Computed values

According to r²SCAN+rVV10, Cl₆PbTc (C2/m, #12) has an average Bader volume of Pb of 25.6 Å³, an average Bader volume of Tc of 12.3 Å³ and an average Bader volume of Cl of 29.2 Å³.
At the r²SCAN level, InN₂Sr₂ (Cmce, #64) shows an average Bader volume of Sr of 18.4 Å³, an average Bader volume of In of 26.2 Å³ and an average Bader volume of N of 19.5 Å³.
At the r²SCAN level, Ta4Nb3Mn (P4/mmm) shows an average Bader volume of Ta of 17.8 Å³, an average Bader volume of Nb of 16.8 Å³ and an average Bader volume of Mn of 14.9 Å³.
At the r²SCAN level, Mg₂Pd₅Sb₂ (P4/mmm, #123) shows an average Bader volume of Mg of 7.0 Å³, an average Bader volume of Pd of 19.7 Å³ and an average Bader volume of Sb of 27.5 Å³.